CrVTe4 [P2/m] was studied in r2SCAN+rVV10, where its net spin moment equals 0.83 μB per atom. Within r2SCAN+rVV10, NbBiSb2Te6 [P312] (remark: the magnetic order is undecided) is found to have a net spin moment of 0.01 μB per atom. Within r2SCAN, VCr4CuS8 [Pmma] is found to have a net spin moment of 1.00 μB per atom. TiGa3O6 [C2] was studied in r2SCAN+U, where its net spin moment equals 0.00 μB per atom.